Crystal; Symmetry; Method; Result
NbS₂BrCl; P-1, triclinic; r2SCAN+rVV10; "in-plane electron effective mass 1.1 m_0; electron DOS effective mass 2.6 m_0; effective DOS Nc (T = 300 K) 1.1e+20 per cm³; spacing of the two lowest CBs 0.43 eV; effective mass of holes 2.5 m_0; in-plane effective mass of holes 4.1 m_0"
NiUCl₆; C2/m, monoclinic; r2SCAN+U+rVV10; "in-plane electron effective mass 11 m_0; electron DOS effective mass 8.2 m_0; effective DOS Nc (T = 300 K) 5.9e+20 per cm³; E(next same-spin CB) − E(lowest CB) 0.00 eV; absolute energy difference between the majority- and minority-spin conduction band edges 0.91 eV; effective mass of holes 17 m_0"
Ag(AsF6)2; P-1; r2SCAN+rVV10; "in-plane electron effective mass 9.4 m_0; electron DOS effective mass 8.3 m_0; effective DOS Nc (T = 300 K) 6.1e+20 per cm³; E(next same-spin CB) − E(lowest CB) 4.29 eV; absolute energy difference between the majority- and minority-spin conduction band edges 3.82 eV; effective mass of holes 33 m_0"
C8H20I4N2Pb; P21/c; r2SCAN+rVV10; "in-plane electron effective mass 0.25 m_0; electron DOS effective mass 2.1 m_0; effective DOS Nc (T = 300 K) 7.7e+19 per cm³; spacing of the two lowest CBs 0.00 eV; effective mass of holes 0.47 m_0; in-plane effective mass of holes 0.32 m_0"
tritin octafluoride; P2₁/c, monoclinic; r2SCAN+rVV10; "in-plane electron effective mass 0.71 m_0; electron DOS effective mass 1.3 m_0; effective DOS Nc (T = 300 K) 3.6e+19 per cm³; spacing of the two lowest CBs 0.27 eV; effective mass of holes 3.4 m_0; in-plane effective mass of holes 3.5 m_0"
AuAsTe; Pca2₁, orthorhombic; r2SCAN+rVV10; "in-plane electron effective mass 0.25 m_0; electron DOS effective mass 0.63 m_0; effective DOS Nc (T = 300 K) 1.3e+19 per cm³; spacing of the two lowest CBs 0.13 eV; effective mass of holes 0.36 m_0; in-plane effective mass of holes 0.37 m_0"
PdSeS; P2₁2₁2₁, orthorhombic; r2SCAN+rVV10; "in-plane electron effective mass 0.37 m_0; electron DOS effective mass 1.2 m_0; effective DOS Nc (T = 300 K) 3.3e+19 per cm³; spacing of the two lowest CBs 0.00 eV; effective mass of holes 0.66 m_0; in-plane effective mass of holes 1.9 m_0"
RbSb2F7; P21/c; r2SCAN+rVV10; "in-plane electron effective mass 1.1 m_0; electron DOS effective mass 2.6 m_0; effective DOS Nc (T = 300 K) 1e+20 per cm³; spacing of the two lowest CBs 0.08 eV; effective mass of holes 3.2 m_0; in-plane effective mass of holes 2.1 m_0"
InSe3; P1; r2SCAN+rVV10; "in-plane electron effective mass 0.30 m_0; electron DOS effective mass 0.56 m_0; effective DOS Nc (T = 300 K) 1e+19 per cm³; spacing of the two lowest CBs 0.65 eV; effective mass of holes 1.5 m_0; in-plane effective mass of holes 1.1 m_0"
Mn5VO12; C2/m; r2SCAN+U+rVV10; "in-plane electron effective mass 2.0 m_0; electron DOS effective mass 3.3 m_0; effective DOS Nc (T = 300 K) 1.5e+20 per cm³; E(next same-spin CB) − E(lowest CB) 0.01 eV; absolute energy difference between the majority- and minority-spin conduction band edges 0.63 eV; effective mass of holes 11 m_0"
SbSe2; C2/m; r2SCAN+rVV10; "in-plane electron effective mass 0.31 m_0; electron DOS effective mass 0.51 m_0; effective DOS Nc (T = 300 K) 9e+18 per cm³; spacing of the two lowest CBs 0.53 eV; effective mass of holes 0.48 m_0; in-plane effective mass of holes 0.35 m_0"
RbLiSnO₂; C2/m, monoclinic; r2SCAN+rVV10; "in-plane electron effective mass 0.72 m_0; electron DOS effective mass 1.0 m_0; effective DOS Nc (T = 300 K) 2.6e+19 per cm³; spacing of the two lowest CBs 1.01 eV; effective mass of holes 2.3 m_0; in-plane effective mass of holes 2.2 m_0"